Calculated properties

non-crystalline Ga-Zn oxide of metal composition Ga:Zn = 1:5, Zn atom (neighbours O at 1.87, 1.93 and 1.96 Å; nearest metal Zn at 2.72 Å; 2.69 Å from the defect) at an O vacancy (charge +2; the missing O was bonded to 4 Zn; nearest metals Zn at 2.1 Å, Zn at 2.6 Å, Zn at 2.7 Å, Zn at 2.8 Å and Zn at 3.4 Å) / r2SCAN meta-GGA (remark: not checked against measurements; a learned potential made the glass; without the cell's charged background, about 0.2 eV higher per unit of positive charge; with the core hole its sign may differ) / Zn 1s BE shift (initial state only) vs. mean Zn BE of the defect-free film: 0.97 eV / Zn 1s binding energy shift in the initial-state approximation, relative to the same atom without the defect: 0.82 eV
non-crystalline In-Zn oxide of metal composition In:Zn = 1:5, Zn atom (bonded to 4 O; 2.50 Å from the defect) at interstitial H (charge -1; as a hydroxyl; nearest metals Zn at 2.3 Å, Zn at 2.5 Å, Zn at 2.5 Å, Zn at 2.5 Å and In at 2.8 Å) / r2SCAN meta-GGA (remark: not checked against measurements; a learned potential made the glass; it may ionize in a larger cell; metals trap two of the electrons, and in HSE06 such forms are almost never as stable as charge +1; includes a lasting rearrangement of the glass; without the cell's charged background, about 0.2 eV higher per unit of positive charge; with the core hole its sign may differ) / Zn 1s BE shift (initial state only) vs. mean Zn BE of the defect-free film: -0.22 eV / Zn 1s binding energy shift in the initial-state approximation, relative to the same atom without the defect: -0.17 eV
amorphous InGaZnO4 of low density (5.24 g/cm³), Zn atom (bonded to 4 O; 3.10 Å from the defect) at interstitial H (charge -1; as a hydroxyl; nearest metals Zn at 2.5 Å, Zn at 2.6 Å, In at 2.8 Å, Ga at 2.9 Å and Zn at 3.1 Å) / r2SCAN meta-GGA (remark: not checked against measurements; a learned potential made the glass; the structure isn't a minimum in HSE06; metals trap two of the electrons, and in HSE06 such forms are almost never as stable as charge +1; without the cell's charged background, about 0.2 eV higher per unit of positive charge; with the core hole its sign may differ) / Zn 1s BE shift (initial state only) vs. mean Zn BE of the defect-free film: -0.31 eV / Zn 1s binding energy shift in the initial-state approximation, relative to the same atom without the defect: -0.36 eV
non-crystalline Ga-Zn oxide of metal composition Ga:Zn = 1:2, Zn atom (bonded to 4 O; 2.87 Å from the defect) at interstitial H (charge +1; as a hydroxyl; nearest metals Ga at 2.2 Å, Ga at 2.4 Å, Zn at 2.5 Å, Zn at 2.7 Å and Zn at 2.9 Å) / r2SCAN meta-GGA (remark: not checked against measurements; a learned potential made the glass; without the cell's charged background, about 0.2 eV higher per unit of positive charge; with the core hole its sign may differ) / Zn 1s BE shift (initial state only) vs. mean Zn BE of the defect-free film: 0.21 eV / Zn 1s binding energy shift in the initial-state approximation, relative to the same atom without the defect: 0.23 eV
amorphous Ga-Zn oxide (Ga:Zn = 2:1), Zn atom (bonded to 4 O; to 5 O without the defect; 2.37 Å from the defect) at an O vacancy holding one H (charge +1; as H on metal; the missing O was bonded to 2 Ga and 1 Zn; nearest metals Ga at 1.6 Å, Zn at 2.4 Å, Ga at 2.4 Å, Ga at 3.1 Å and Ga at 3.1 Å) / r2SCAN meta-GGA (remark: not checked against measurements; a learned potential made the glass; without the cell's charged background, about 0.2 eV higher per unit of positive charge; with the core hole its sign may differ) / Zn 1s BE shift (initial state only) vs. mean Zn BE of the defect-free film: -0.23 eV / Zn 1s binding energy shift in the initial-state approximation, relative to the same atom without the defect: 0.44 eV
amorphous InGaZnO_x (In/Ga/Zn molar ratio 5/1/3), Zn atom (neighbours O at 1.95, 1.99, 2.01 and 2.01 Å; nearest metal In at 3.07 Å; 2.89 Å from the defect) at an O vacancy (charge +2; the missing O was bonded to 2 In and 1 Ga; nearest metals In at 1.4 Å, In at 2.5 Å, Zn at 2.9 Å, Ga at 3.0 Å and Zn at 3.3 Å) / r2SCAN meta-GGA (remark: not checked against measurements; a learned potential made the glass; includes a lasting rearrangement of the glass; without the cell's charged background, about 0.2 eV higher per unit of positive charge; with the core hole its sign may differ) / Zn 1s BE shift (initial state only) vs. mean Zn BE of the defect-free film: -0.24 eV / Zn 1s binding energy shift in the initial-state approximation, relative to the same atom without the defect: -0.39 eV